Calculated properties

At the DFT (r2SCAN) level, Co$_5$Fe$_{12}$Ce$_2$ [R$\bar{3}$m] shows a formation enthalpy of -0.01 eV atom⁻¹.
At the DFT (r2SCAN) level, Au$_3$Sc$_4$Ge [R$\bar{3}$m] shows a reflectance dip wavelength of 600 nm and a R at the reflectance dip of 37 %.
At the DFT (r2SCAN) level, CrTaSi$_2$ [Pbam] shows a N(E$_F$) with SOC of 0.55 per eV per atom and a binding energy per atom relative to free atoms (SOC included) of 5.44 eV atom⁻¹.
According to r2SCAN+rVV10, the Mössbauer signal from 121Sb nuclei in 2D layered perovskite Cs$_3$Sb$_2$I$_9$ has a Sb isomer shift relative to InSb of -7.50 mm/s, an electric quadrupole interaction parameter eQV_zz for antimony of 1.24 mm/s, a zz component of the Sb electric-field-gradient tensor in its principal axis system of -2.84 ×10²¹ V/m² and a (V$_{xx}$ − V$_{yy}$)/V$_{zz}$ at the Sb site of 0.00.
According to DFT (r2SCAN), Ce2Ir5B4 [Fmmm] has a saturation magnetization of 0.15 T and a DOS spin polarization at E$_F$ of 48 %.
At the r2SCAN+U level, VHf$_2$LiF$_{11}$ [C2/m] shows a mean net atomic charge of Li from Bader analysis of 0.94 e, a mean net atomic charge of Hf from Bader analysis of 2.93 e, a mean net atomic charge of V from Bader analysis of 1.67 e and a mean net atomic charge of F from Bader analysis of -0.77 e.
At the DFT (r2SCAN) level, Cu$_2$PtNi [C2/m] shows a magnetic moment of 0.00 Bohr magnetons per atom.
According to DFT (r2SCAN), Ga$_8$Au$_3$Y$_3$ [C2/m] has a distance between the nearest gold and gallium atoms of 2.53 Å, a shortest Ga–Ga bond length of 2.59 Å and a distance between the nearest yttrium and gallium atoms of 3.02 Å.
At the DFT (r2SCAN) level, Au$_4$Cu$_3$V [Pmma] shows a V 3d orbital occupancy per atom of 3.9, an occupied V 3d band centre relative to E$_F$ of -1.61 eV, a Cu 3d orbital occupancy per atom of 9.8, an occupied Cu 3d band centre relative to E$_F$ of -2.56 eV, an Au 5d orbital occupancy per atom of 9.7 and an occupied Au 5d band centre relative to E$_F$ of -5.03 eV.
According to DFT (r2SCAN), Pd$_3$MnLa$_2$Ge$_4$ [P$\bar{4}$m2] has a mean net atomic charge of La from Bader analysis of 1.59 e, a mean net atomic charge of Mn from Bader analysis of 0.57 e, a mean net atomic charge of Pd from Bader analysis of -0.82 e and a mean net atomic charge of Ge from Bader analysis of -0.32 e.
At the r2SCAN+rVV10 level, SnNaCsBr$_6$ [P312] shows an effective mass of electrons of 1.40 m_0.
At the DFT (r2SCAN) level, MoCo2 [Cmcm] shows a plasma frequency of 2.81 eV, a root-mean-square Fermi velocity of 2.62 ×10⁵ m/s, a bulk resistivity × electron mean free path of 18.3 ×10⁻¹⁶ Ω m², a smallest intraband plasma frequency of 2.00 eV, a largest principal plasma frequency of 3.53 eV and a product of bulk resistivity and mean free path (ρ$_{0λ}$) along the optimal axis of 12.5 ×10⁻¹⁶ Ω m².
At the DFT (r2SCAN) level, VHgAsO$_6$ [P312] shows a formation enthalpy of -1.53 eV atom⁻¹.
At the r2SCAN+rVV10 level, CsLaSnI6 [P312] shows a distance between the nearest lanthanum and iodine atoms of 3.17 Å, a distance between the nearest tin and iodine atoms of 3.17 Å and a distance between the nearest cesium and iodine atoms of 3.77 Å.
At the r2SCAN+rVV10 level, AgF2 [Pbcn] shows a mean net atomic charge of Ag from Bader analysis of 1.27 e and a mean net atomic charge of F from Bader analysis of -0.63 e.
At the DFT (r2SCAN) level, Ag2GaGeS4 [I-4] shows a magnetic moment on the germanium atom of 0.14 μ_B and a magnetic moment on the sulfur atom of 0.11 μ_B.